the product complex of the gas-phase ligand exchange MoO(CH3)2Cl2 + Al(CH3)3 → MoO(CH3)3Cl + Al(CH3)2Cl, singlet by ωB97X-V -> additional inter-reactant O–Al bond distance 1.93 Å, O-Al Mayer bond order (extra bond between the reactants) 0.51, Hirshfeld partial charge summed over the first reactant's atoms -0.01 e